Compound	Space group	Theory	R2SCAN gap with the coupling [eV]	experimental value
Mg$_3$TeSe$_2$	Cc	r²SCAN+SOC	2.88	-
RbAsP$_2$O$_8$	P-3	r²SCAN+SOC	4.22	-
Sr$_4$GeAs$_4$	P4$_2$/nmc	r²SCAN+SOC	0.29	-
Ta$_2$O$_5$	Pmmn	r²SCAN+SOC	2.85	Ta2O5 (phase not stated): band gap = 4.0 eV (n-type)
Mg2RhO2(BO3)	Pbam	r²SCAN+SOC	1.92	-
Ba$_2$ScGaTe$_5$	Cmc2$_1$	r²SCAN+SOC	0.61	-
C11H13Cl2N3OPt	P-1	r²SCAN+SOC	2.26	-
C$_{13}$H$_9$NO$_5$	P-1	r²SCAN+SOC	2.76	-